Within DFT-PBEsol, NaLiCO₃ (C2/m, monoclinic) is found to have a formation energy of -1.78 eV per atom.
Within r²SCAN+D3(BJ), rock salt LaAs (Fm-3m, cubic) (remark: doubtful: it includes the strain energy of another functional's geometry) is found to have a formation energy of -1.86 eV per atom. Measurements on it find a formation enthalpy of -1.58 eV/atom (NaCl structure).
YPtGa₃ (I-4m2, tetragonal) was studied in DFT-PBE (remark: doubtful: it includes the strain energy of another functional's geometry), where its formation energy equals -0.68 eV per atom.
ordered Sn₀.₇₅Ge₀.₂₅O₂ (I-42m, tetragonal) was studied in MACE-MPA-0 (machine-learned potential), where its formation energy equals -1.68 eV per atom.